{"compound": "gallium nitride (GaN)", "system": "O_N–V_Ga, charge 0, spin 1, about Cs symmetry, nucleus: Ga with 4 N at 1.88 to 1.99 Å, 4.68 Å from the atom with the most spin", "method": "DD-PBE0 on HSE06 geometries", "remark": "the ground state is unsure; the isotropic part lacks core polarization", "⁶⁹Ga isotropic hyperfine coupling [MHz]": -11.3, "anisotropic part (A∥ − a_iso)/2 of the ⁶⁹Ga hyperfine interaction [MHz]": 0.84}